First-principles data

Calculations on ZrMn4Al8 (space group I4/mmm) with DFT-r2SCAN yield a theoretical band-gap energy of 0.00 eV.

With DFT-HSE06, we obtain for a (110) slab of BeGeAsP (space group Cc) (a half-occupied layer of As termination above Be, from the bulk band edges) an ionization energy of 5.09 eV.

Calculations on a (101) slab of K2NiF4-type Sr2CoO4 (a half-occupied layer of O termination above Sr) with DFT-r2SCAN yield a work function φ of 3.06 eV.

With DFT-HSE06, we obtain for a (101) slab of K3ZnH5 (space group I4/mcm) (a half-occupied layer of H termination above H and K, from the bulk band edges) an ionization energy of 5.38 eV.

Calculations on a (010) slab of SrSi6N8 (space group Imm2) (2 N termination above N, from the bulk band edges) with DFT-r2SCAN yield an electron affinity (EA) of 2.42 eV.

Calculations on the (010) surface of La4O4Se2S (space group Amm2) (ending in S (out of La4O4Se2S) over La4O4S (out of La4O4Se2S) and La4O4Se2S and, on the other side, ending in 2 Se (out of La4O4Se2S) over La4O4Se2 (out of La4O4Se2S) and La4O4Se2S) with DFT-r2SCAN yield an avg. surface energy γ_s of 0.99 J/m^2, a filled surface-state level above E_v of 0.43 eV and an average isotropic surface stress (positive = tensile) of 0.6 N/m.

Calculations on Vac_Al-mediated Sn_Al diffusion in aluminum oxide (Al2O3) (θ-phase, q=-2) with RPA+ on r2SCAN's orbitals (remark: The r2SCAN search in the smaller supercell gave a path whose top lies 0.3 eV above this path's highest saddle in that same cell; this method missed its lab check) yield a migration energy E_m parallel to [0 1 0] of 2.71 eV.

With r2SCAN with HSE06 band edges, we obtain for an interstitial hydrogen atom (H_i) in Sr2CoTaO6 (space group Fm-3m) (in the growth that favours it most) a formation energy for E_F in the middle of the band gap of 0.84 eV.

Calculations on a substitutional arsenic impurity at the silicon site (As_Si) in benitoite-type BaSi4O9 (site 6k at 0.45 0.03 0.25) with DFT-HSE06 yield a (+1/-1) charge transition level above the VBM of 3.38 eV and a (+1/-1) charge transition level below the CBM of 2.81 eV.

With r2SCAN+rVV10 with HSE06 band edges, we obtain for zinc on the tellurium site (Zn_Te) in ZnBeTe2 (space group Pmn21) (site 2a at 0 0.86 0.23, in the growth that favours it most) a formation energy for E_F in the middle of the band gap of 3.18 eV.

With r2SCAN with HSE06 band edges, we obtain for N on O's site in Bi2Ti2O7 (space group C2/m) (site 4i at 0.39 0 0.77) (remark: further charges may be stable) an emission linewidth at 300 K for electron capture by the 0 charge state of 0.59 eV.

Calculations on an oxygen vacancy defect (Vac_O) in MgPdPt2O6 (space group Cmmm) (site 8p at 0.21 0.37 0, in equilibrium with the phases into which the crystal would decompose) with r2SCAN with HSE06 band edges (remark: further charges may be stable) yield a charge-state 0 formation energy (E_F at the VB maximum) of 1.27 eV and a charge-state -1 formation energy (E_F at the VB maximum) of 2.62 eV.

With r2SCAN+rVV10, we obtain for a (101) slab of RbGdTe4 (space group P4/nbm) (Te termination above Te, from the bulk band edges) an ionization energy of 4.20 eV.

Calculations on a (01-12) slab of Pt3B2 (space group R-3c) (Pt termination above B) with DFT-r2SCAN yield a change in distance of the outermost Pt atoms from the slab midplane on relaxation of -0.13 Å.

With r2SCAN+rVV10 with HSE06 band edges, we obtain for a substitutional fluorine impurity at the selenium site (F_Se) in Cd2SeS (space group P-4m2) (in the growth that favours it most) (remark: further charges may be stable) a formation energy for E_F in the middle of the band gap of 0.56 eV.

With DFT-r2SCAN, we obtain for AgNb3O8 (space group Ibam) a formation energy from the elements of -2.55 eV/atom.